Calculated properties

[DFT (r2SCAN)] added Nb atom in a-W2C, geometry-optimized from the largest cavities, site average (remark: this method missed its lab check; a learned potential made the glass; some hops end in hardly any well; single hops understate the barrier to diffusion): lowest hopping barrier (single jump) = 2.82 eV
[r2SCAN+rVV10] SiO2 on Si0.75Ge0.25(110) strained to Si, Si dangling bond (backed by three Si, a centre of the Pb family) near the interface, 0.9 Å into the Si0.75Ge0.25 from interface 1, total charge 0, reaction: Si• + H2S → Si-SH + H (remark: one path at one site in one model; the bonds that change differ from those named; the released atom ends up bonded, not free; the products have a lower arrangement; not checked against measurements): formation energy of the final state from the neutral dangling bond and gas-phase H2S = 0.08 eV